With LDA, we obtain for ZnSn2 (C2/m, No. 12) (remark: without LO-TO splitting) a highest-frequency Γ mode without LO–TO splitting of 147 cm⁻¹. With AM05, we obtain for Ba5Sb2OS (P4/mmm, No. 123) (remark: without LO-TO splitting) a highest-frequency Γ mode without LO–TO splitting of 256 cm⁻¹.